First-principles data

ZrNi2Si2 (space group I4/mmm) (-1.2% (001) biaxial strain) was studied in SevenNet-l3i5 (machine-learned potential), where its E_strained − E_unstrained equals 2.586 meV per atom and its average in-plane normal stress (+ tensile, − compressive) equals -2.561 GPa.